Computed values

Within LDA, InCuMg (F-43m, cubic) is found to have a bulk modulus of 72 GPa.

Within PBEsol, Mo3Nb (Cmcm) is found to have a bulk modulus of 257 GPa.

InGa2PBi2 (P3m1) was studied in PET-MAD-S 1.6 (machine-learned potential), where its bulk modulus equals 44 GPa.

Within PET-MAD-S 1.6 (machine-learned potential), InAl3SbAs3 (P3m1) is found to have a bulk modulus of 61 GPa.